Calculated properties

compound, case, method, remark, result
amorphous In-Ga-Zn-O (In:Ga:Zn = 3:1:2), "In atom (bonded to 6 O at 2.14 to 2.45 Å), defect-free, quenched sample 2", r²SCAN, "such values missed their lab check, which had only other elements; a learned potential made the glass", quadrupole coupling C_Q of ¹¹⁵In 221 MHz; field-gradient asymmetry η 0.62
nickel impurity at the CSL Σ3 (112)[1-10] symmetric tilt boundary in face-centred cubic copper, one solute atom per 0.63 nm², PBEsol, only its sign in r2SCAN was checked against measurements, Rice-Wang change in the work of separation per solute atom (negative if embrittling) (solute at its most stable site on either fracture surface) 0.01 eV
"AlCl3 on the bare dimer-reconstructed (100) surface of diamond, (2×1) with symmetric dimers", "coverage 0.99 per nm², intact", r²SCAN+rVV10, "this method missed its lab check; a lower magnetic state wasn't used; partly dissociated, with a bond stretched by over 18%", adsorption energy (against half a free Al2Cl6 molecule) -1.57 eV
the gas-phase dissociative electron attachment e⁻ + InBr2 → InBr + Br⁻, -, ωB97M-V//ωB97X-D3(BJ), not checked against measurements, thermochemical threshold energy at 0 K -1.85 eV
"stack of α-In2Se3 (fourfold side down), α-In2Se3 (fourfold side down) and α-In2Se3 (fourfold side up) (bottom to top) in AbBcA BcCaB CbAaC stacking", "sites lettered from the bottom, anions in capitals", r²SCAN+rVV10, "not checked against measurements; rough, as the gap is nearly or fully closed", share of the conduction band minimum on layer 2 from the bottom 9 %; share of the conduction band minimum on layer 3 from the bottom 1 %
O at the asymmetric 52.2° grain boundary (3 -4 0)/(2 -11 10) (Σ75) in CsCl-type NiAl, "lowest arrangement found, 4.88 solute atoms per nm²", r²SCAN, not checked against measurements; the solute changed the boundary's structure; a lower structure may exist, segregation energy from its most stable site in bulk NiAl (negative if bound) (mean per solute atom) -3.08 eV
amorphous indium gallium oxide (1:5 In:Ga) with one O replaced by N, "at an O site originally bonded to Ga at 1.82 Å, Ga at 1.85 Å, In at 2.13 Å", DD-PBE0, "a learned potential made the glass; not checked against measurements, and a related check on crystals missed; a single hole may be bound too weakly; one site in one model", transition level below conduction band (+1/0) 2.14 eV; transition level below conduction band (0/-1) 1.55 eV; transition level above valence band (+1/0) 2.09 eV; transition level above valence band (0/-1) 2.68 eV
RuHCl(CO)3(ads) → RuCl(CO)3(ads) + H(ads) on the Ru(0001) surface, -, optB88-vdW//rev-vdW-DF2, the same calculation in rev-vdW-DF2 missed its lab check; a ligand is bound by another atom than usual, activation barrier from the adsorbed reactant 0.28 eV
Rh(111) substrate with a pseudomorphic Os coating, -, PBEsol, the same calculation in r2SCAN+rVV10 missed its lab check on wetting, "energy per atom to add monolayer 1 from the unstrained bulk metal (negative if it wets) 0.42 eV; energy per atom to add monolayer 2 from the unstrained bulk metal -0.07 eV; energy per atom to add monolayer 3 from the unstrained bulk metal 0.05 eV; change in surface energy from the first monolayer, against the bulk metal 1.10 J/m²; binding energy per atom of the first monolayer against free atoms (positive if bound) 9.04 eV; energy per atom to bury the first monolayer under the substrate's top layer -0.40 eV"
gaseous c-C4H6F2, "name: 1,1-difluorocyclobutane", ωB97M-V//ωB97X-D3(BJ), -, C 2p share of the orbital emptied by vertical ionization 59 %; F 2p share of the orbital emptied by vertical ionization 26 %; H 1s share of the orbital emptied by vertical ionization 10 %; root-mean-square radius of the orbital emptied by vertical ionization 1.6 Å
Rh(111) under a methylated silica monolayer that faces it with 4 methyl groups per Si8O12 cell, a model of a low-k dielectric, RPBE+D4, not checked against measurements; an idealized interface, work of adhesion 0.311 J/m²
gaseous SbO2(OH), name: hydroxodioxoantimony, ωB97X-D3(BJ), -, Hirshfeld charge on the Sb atom 0.90 e; Hirshfeld charge on each lone O on the central Sb -0.39 e; Hirshfeld charge on the hydroxo ligand -0.11 e
interstitial H near the Ge(001)/GeO2 interface, "3.7 Å into the amorphous GeO2 from interface 1, bonded to 1 O at charge +1, bonded to 1 O at charge -1, Fermi level at the VBM of Ge, against H2 molecules", HISS, one site in one model; not checked against measurements, formation energy (charge +1) 0.01 eV
"GaN(0001), with OH on three in four of the top Ga atoms and H2O on the rest, after replacing 2.9 OH per nm² by Br", 1.05 nm² cell, r²SCAN+rVV10, "a rebuilt layer, which a real surface needn't reach; from a provisional projection; the polar slab has an unscreened field; the starting surface has a lower form", mean Br-Ga ICOHP (added Br bonded to 1 Ga) -6.32 eV; mean Br-Ga bond order ICOBI (added Br bonded to 1 Ga) 0.88
SiH2Cl2(ads) → SiHCl2(ads) + H(ads) on the Co(0001) surface, -, r²SCAN+rVV10//rev-vdW-DF2, the same calculation in rev-vdW-DF2 missed its lab check; it probably has a faster way to split; no saddle was found on the path; a reactant or product has no intact minimum; further bonds break past the saddle, energy of the proposed path's top relative to the gas-phase reactant -0.40 eV
reaction of adsorbed NH3 with adsorbed F to form adsorbed NH2 and adsorbed HF on the Si-terminated (10-12) facet of TaSi2, -, rev-vdW-DF2, not checked against measurements, reaction energy (each species adsorbed separately) 0.64 eV
Σ49 (9-14)[11-2] symmetric tilt grain boundary in bcc Mo, -, r²SCAN, this method missed its lab check, grain boundary energy 2.338 J/m²; excess volume per area 0.29 Å
aqueous cleavage of the B-O bond of [B(OH)3-OSiH3]⁻ (a cluster model of borosilicate glass) by acid hydrolysis with H3O⁺, "3 further explicit waters, etchant at 1 mol/L, dissociative path", r²SCAN-D4/SMD//B3LYP-D4, this method missed its lab check, "Gibbs energy barrier at 25 °C (largest rise from the reactants or any minimum reached first) 34.8 kJ/mol; log10 of the Eyring rate per bond in s⁻¹ (25 °C, 1 mol/L of etchant) 6.7"
La-doped polar orthorhombic Hf0.5Zr0.5O2 (Pca2₁) with La on 6.25% of cation sites and charge-compensating vacancies on 1.56% of O sites, "(111) film at 0% biaxial strain, one quasi-random Hf15Zr15La2O63 cell, uniform polarization reversal through the tetragonal structure", r²SCAN, not checked against measurements; the tetragonal structure is distorted, "switching barrier 56.6 meV per formula unit; energy of the reversed state relative to the start, with the dopants left in place 43.1 meV per formula unit; spontaneous polarization (half the charge switched along c) 45.5 μC/cm²"
"native oxide of molybdenum, modeled as amorphous MoO3 with 4.1 OH per nm²", "MoO2Cl2 adsorbed on a full inhibitor layer of (dimethylamino)trimethylsilane (bound by SiMe3(NMe2) + H* → SiC3H9* + C2H7N; 2.7 per nm²), 1.46 nm² cell", r²SCAN+rVV10, "a surface atom is drawn up, over an unknown barrier; one patch of a glass that a learned potential made", shortest distance from the molecule's Cl to the surface's H 2.03 Å; shortest distance from the molecule's Mo to the surface's O 2.02 Å; height of the precursor's Mo above the undisturbed layer's top heavy atom -0.1 Å; net Bader charge of the adsorbed molecule -0.15 e
gas-phase dissociative ionization e⁻ + Ge(vinyl)4 → Ge(vinyl)3⁺ + C2H3 + 2 e⁻, -, PBE0-D3(BJ)//ωB97X-D3(BJ), not checked against measurements, thermochemical threshold energy at 0 K 9.62 eV
Cl-covered Si(001)-2×1, "band of the antisymmetric Si-Cl stretch of Cl bonded to Si (2 modes per cell) at the reacting site after the step SiCl2(g) + Cl* → SiCl3* (at a surface Ge atom next to Si), 2.4 nm² cell", r²SCAN+rVV10, the product may have lower forms, mean length of the stretching bonds 2.032 Å; Cartesian force constant between the bond's two atoms (along the bond) 15.6 eV/Å²
CH2C(NH)NH2 adsorbed on Ni/Si-terminated NiSi(111), -, optB88-vdW//rev-vdW-DF2, the same calculation in rev-vdW-DF2 missed its lab check, "formation energy (against CH4(g), NH3(g) and H2(g)) 1.04 eV"
an isolated pair of neutral N and Se atoms, "lowest electronic state found, classical scattering by the repulsive part of the potential, by centre-of-mass energy", scalar-relativistic MP2, not checked against measurements, momentum-transfer cross section (at 100 eV) 2.45 Å²